DFT results

Crystal	Symmetry	System	Functional	Largest long-lived d-shell local moment in the paramagnetic state [μ_B]	max. instantaneous d moment [μ_B]
Cu4MnTe4	No. 121	iodine at the tellurium position (I_Te), substitution level 1/16	PBEsol+DMFT	3.825	3.915
MnRhP	No. 157	-	PBEsol+DMFT	3.093	3.345
CsLiFeS2	Cmme	-	PBEsol+DMFT	3.754	3.790
Co2NiCuAl4	No. 123	neutral missing nickel atom (V_Ni), 32 atoms per supercell	PBEsol+DMFT	0.329	1.353